| formula | case | functional | remark | infrared band strength per cell, summed over the two in-plane axes [km/mol] |
|---|---|---|---|---|
| Si(100)-(2×1), with one H on each dimer atom | band of the rock of CH3 bonded to C (mixed with the C-C stretch of CH2 bonded to C and Si; wag of CH2 bonded to C and Si; the highest in wavenumber of 3 such; one mode per cell) at the reacting site after the step Si-H* + Si(nPr)Cl3 → Si-Si(nPr)Cl2* + HCl, 1.2 nm² cell | DFT (PBEsol) | not checked against measurements; the product may have lower forms; rough, from few k-points | 32 |
| α-cristobalite SiO₂(101) slab bearing 4.9 single silanols (≡Si-OH) per square nanometer of surface | band of the O-H stretch of weakly hydrogen-bonded OH bonded to Si (2 modes per cell) at the reacting site after the step O-H* + Si(nPr)(OMe)3 → O-Si(nPr)(OMe)2* + MeOH, cell area 1.6 nm² | DFT (PBEsol) | not checked against measurements; the product may have lower forms; rough, from few k-points | 970 |
| (0001) surface of β-Si₃N₄ bearing 6.0 NH₂ and 6.0 NH per square nanometer | band of the scissor of NH2 bonded to two Si (one mode per cell) at the reacting site after the step N-MoF5* + N2H4 → N-MoF4(NHNH2)* + HF (earlier: MoF6 binds at N-H and loses F as HF; one surface proton had also moved), cell area 1.5 nm² | DFT (PBEsol) | not checked against measurements; the product may have lower forms; rough, from few k-points | 120 |